| Formula | Space group | Theory | Result |
|---|---|---|---|
| Sc2GaVO6 | R3 | r2SCAN+U | rms displacement at 298 K (Sc, c) 0.069 Å; rms displacement at 298 K (Sc, perpendicular to c) 0.065 Å; rms displacement at 298 K (Ga, c) 0.067 Å; rms displacement at 298 K (Ga, perpendicular to c) 0.064 Å; rms displacement at 298 K (V, c) 0.063 Å; rms displacement at 298 K (V, perpendicular to c) 0.059 Å |
| GdRuO4 | P-1 | r2SCAN meta-GGA | rms displacement at 298 K (O, a) 0.079 Å; rms displacement at 298 K (O, b) 0.078 Å; rms displacement at 298 K (O, c) 0.086 Å |
| SrLa2Se4 | #122 | r2SCAN+rVV10 | rms displacement at 298 K (Sr, c) 0.103 Å; rms displacement at 298 K (Sr, perpendicular to c) 0.092 Å; rms displacement at 298 K (La, c) 0.085 Å; rms displacement at 298 K (La, perpendicular to c) 0.090 Å; rms displacement at 298 K (Se, c) 0.091 Å; rms displacement at 298 K (Se, perpendicular to c) 0.092 Å |
| MnGe(BO3)2 | #148 | r2SCAN+U | rms displacement at 298 K (Mn, c) 0.073 Å; rms displacement at 298 K (Mn, perpendicular to c) 0.076 Å; rms displacement at 298 K (Ge, c) 0.061 Å; rms displacement at 298 K (Ge, perpendicular to c) 0.053 Å; rms displacement at 298 K (B, c) 0.074 Å; rms displacement at 298 K (B, perpendicular to c) 0.060 Å |
| Li2Ba2US5 | #12 | r2SCAN meta-GGA | rms displacement at 298 K (U, a) 0.091 Å; rms displacement at 298 K (U, b) 0.075 Å; rms displacement at 298 K (U, c) 0.089 Å; rms displacement at 298 K (S, a) 0.106 Å; rms displacement at 298 K (S, b) 0.097 Å; rms displacement at 298 K (S, c) 0.106 Å |
| CaZn2 | #194 | r2SCAN meta-GGA | rms displacement at 298 K (Ca, c) 0.103 Å; rms displacement at 298 K (Ca, perpendicular to c) 0.099 Å; rms displacement at 298 K (Zn, c) 0.102 Å; rms displacement at 298 K (Zn, perpendicular to c) 0.112 Å |
| chalcopyrite InGaP2 | - | r2SCAN meta-GGA | rms displacement at 298 K (In, c) 0.095 Å; rms displacement at 298 K (In, perpendicular to c) 0.092 Å; rms displacement at 298 K (Ga, c) 0.087 Å; rms displacement at 298 K (Ga, perpendicular to c) 0.089 Å; rms displacement at 298 K (P, c) 0.085 Å; rms displacement at 298 K (P, perpendicular to c) 0.085 Å |
| Ga4BiAs3 | #38 | r2SCAN+rVV10 | rms displacement at 298 K (Ga, a) 0.104 Å; rms displacement at 298 K (Ga, b) 0.103 Å; rms displacement at 298 K (Ga, c) 0.102 Å; rms displacement at 298 K (Bi, a) 0.110 Å; rms displacement at 298 K (Bi, b) 0.100 Å; rms displacement at 298 K (Bi, c) 0.098 Å |
| CaMg2SbAs | #156 | r2SCAN+rVV10 | rms displacement at 298 K (As, c) 0.092 Å; rms displacement at 298 K (As, perpendicular to c) 0.090 Å |
| Dy2W3O12 | #15 | r2SCAN meta-GGA | rms displacement at 298 K (O, a) 0.098 Å; rms displacement at 298 K (O, b) 0.097 Å; rms displacement at 298 K (O, c) 0.098 Å |
| SrAlGeF | #129 | r2SCAN meta-GGA | rms displacement at 298 K (F, c) 0.111 Å; rms displacement at 298 K (F, perpendicular to c) 0.100 Å |
| Ba2ZrSe2S2 | #139 | r2SCAN+rVV10 | rms displacement at 298 K (Ba, c) 0.098 Å; rms displacement at 298 K (Ba, perpendicular to c) 0.121 Å; rms displacement at 298 K (Zr, c) 0.106 Å; rms displacement at 298 K (Zr, perpendicular to c) 0.076 Å; rms displacement at 298 K (Se, c) 0.085 Å; rms displacement at 298 K (Se, perpendicular to c) 0.134 Å |
| Mg2TaN3 | #36 | r2SCAN meta-GGA | rms displacement at 298 K (N, a) 0.073 Å; rms displacement at 298 K (N, b) 0.072 Å; rms displacement at 298 K (N, c) 0.083 Å |
| V2GaC MAX phase | - | r2SCAN meta-GGA | rms displacement at 298 K (V, c) 0.053 Å; rms displacement at 298 K (V, perpendicular to c) 0.054 Å; rms displacement at 298 K (Ga, c) 0.058 Å; rms displacement at 298 K (Ga, perpendicular to c) 0.085 Å; rms displacement at 298 K (C, c) 0.065 Å; rms displacement at 298 K (C, perpendicular to c) 0.058 Å |
| TaSb3S8 | #166 | r2SCAN+rVV10 | rms displacement at 298 K (Ta, c) 0.150 Å; rms displacement at 298 K (Ta, perpendicular to c) 0.086 Å; rms displacement at 298 K (Sb, c) 0.141 Å; rms displacement at 298 K (Sb, perpendicular to c) 0.093 Å; rms displacement at 298 K (S, c) 0.117 Å; rms displacement at 298 K (S, perpendicular to c) 0.113 Å |
| Li2ThP2 | P-3m1 | r2SCAN meta-GGA | rms displacement at 298 K (Li, c) 0.113 Å; rms displacement at 298 K (Li, perpendicular to c) 0.127 Å; rms displacement at 298 K (Th, c) 0.083 Å; rms displacement at 298 K (Th, perpendicular to c) 0.069 Å; rms displacement at 298 K (P, c) 0.083 Å; rms displacement at 298 K (P, perpendicular to c) 0.082 Å |
| BaMg2BiSb | P3m1 | r2SCAN+rVV10 | rms displacement at 298 K (Ba, c) 0.106 Å; rms displacement at 298 K (Ba, perpendicular to c) 0.107 Å; rms displacement at 298 K (Mg, c) 0.111 Å; rms displacement at 298 K (Mg, perpendicular to c) 0.116 Å; rms displacement at 298 K (Bi, c) 0.098 Å; rms displacement at 298 K (Bi, perpendicular to c) 0.103 Å |
| SrMnP2O7 | #14 | r2SCAN+U | rms displacement at 298 K (P, a) 0.075 Å; rms displacement at 298 K (P, b) 0.076 Å; rms displacement at 298 K (P, c) 0.078 Å; rms displacement at 298 K (O, a) 0.102 Å; rms displacement at 298 K (O, b) 0.100 Å; rms displacement at 298 K (O, c) 0.106 Å |
| 24R-SiC | - | r2SCAN meta-GGA | rms displacement at 298 K (Si, c) 0.049 Å; rms displacement at 298 K (Si, perpendicular to c) 0.049 Å; rms displacement at 298 K (C, c) 0.054 Å; rms displacement at 298 K (C, perpendicular to c) 0.054 Å |
| La2YInO6 | #14 | r2SCAN meta-GGA | rms displacement at 298 K (In, a) 0.063 Å; rms displacement at 298 K (In, b) 0.062 Å; rms displacement at 298 K (In, c) 0.063 Å; rms displacement at 298 K (O, a) 0.092 Å; rms displacement at 298 K (O, b) 0.091 Å; rms displacement at 298 K (O, c) 0.098 Å |
| Ba5V3O12Cl | P63/m | r2SCAN meta-GGA | rms displacement at 298 K (Cl, c) 0.128 Å; rms displacement at 298 K (Cl, perpendicular to c) 0.117 Å |
| Gd3ScO6 | Cmc21 | r2SCAN meta-GGA | rms displacement at 298 K (Gd, a) 0.069 Å; rms displacement at 298 K (Gd, b) 0.067 Å; rms displacement at 298 K (Gd, c) 0.066 Å; rms displacement at 298 K (Sc, a) 0.076 Å; rms displacement at 298 K (Sc, b) 0.071 Å; rms displacement at 298 K (Sc, c) 0.061 Å |
| TlFe3(SO4)2(OH)6 | #166 | r2SCAN+U | rms displacement at 298 K (Tl, c) 0.098 Å; rms displacement at 298 K (Tl, perpendicular to c) 0.131 Å; rms displacement at 298 K (Fe, c) 0.095 Å; rms displacement at 298 K (Fe, perpendicular to c) 0.077 Å; rms displacement at 298 K (H, c) 0.183 Å; rms displacement at 298 K (H, perpendicular to c) 0.147 Å |
| high-temperature La2WO6 | - | r2SCAN meta-GGA | rms displacement at 298 K (La, a) 0.074 Å; rms displacement at 298 K (La, b) 0.085 Å; rms displacement at 298 K (La, c) 0.080 Å; rms displacement at 298 K (W, a) 0.066 Å; rms displacement at 298 K (W, b) 0.072 Å; rms displacement at 298 K (W, c) 0.064 Å |